First-principles data

r²SCAN+rVV10 with HSE06 band edges run on alpha-Hf(HPO₄)₂·H₂O, missing H atom, site 4e at 0.33 0.77 0.33 finished: N_unpaired (q = +2) = 1, N_unpaired (q = +1) = 0.00
r²SCAN+rVV10 run on HgPb₃Cs₂Br₈ (No. 160) finished: electric field gradient Vzz at Hg = -5.93 ×10²¹ V/m², Hg quadrupolar asymmetry parameter ηQ = 0.00, modulus of the mercury nuclear quadrupole coupling e²Qq/h = 55.5 MHz, frequency of the uppermost Hg NQR line = 27.7 MHz